Calculated properties

Compound, Space group, Method, θ_D from the mean sound velocity [K]
HgBeS2, R3m, DFT (PBEsol), 274.6
B1 LuS, -, DFT (r2SCAN), 298.2